With r2SCAN on r2SCAN+rVV10 geometries, we obtain for a free-standing (101) film of 8 cation layers cut from polar orthorhombic (Pca21) HfO2 (polar axis c, 1×2 cell, with 1 × (F⁻ added on the positive face and O replaced by F on the negative face) per 73 Å² cell) (remark: not checked against measurements; includes the effect of the field from its faces' net charge) an excess energy per surface area (mean of both faces, relative to the crystal and free HF and H2O at 0 K) of 1.549 J/m², an energy relative to the bulk monoclinic (P21/c) phase and free HF and H2O at 0 K of 501.5 meV per cation and an energy change from the bare film (per pair of charges put on the faces, taking up HF and giving off H2O, negative if favorable) of -4.993 eV.
Calculations on a free-standing (010) film of 2 cation layers cut from polar orthorhombic (Pca21) ZrO2 (polar axis c, bare) with r2SCAN+rVV10 (remark: not checked against measurements; the film left that phase as it relaxed, and what it became depends on the search) yield an excess energy per surface area (mean of both faces, relative to the crystal) of 1.556 J/m², an energy relative to the bulk monoclinic (P21/c) phase of 1336.5 meV per cation and a magnitude of the difference between its faces' vacuum levels of 0.00 eV.
Calculations on a free-standing (101) slab of polar orthorhombic (Pca21) Hf0.5Zr0.5O2 with 8 cation layers (polar axis c, Hf and Zr in alternate planes, at -3% biaxial strain, bare, faces named by its polarization as cut) with HSE06 on r2SCAN+rVV10 geometries (remark: not checked against measurements; the film left that phase as it relaxed, and what it became depends on the search) yield an excess energy per surface area (mean of both faces, relative to the equally strained crystal) of 1.620 J/m², an energy relative to the bulk monoclinic (P21/c) phase without strain of 582.6 meV per cation and a vacuum level at the polarization's positive face minus that at its negative face of -0.21 eV.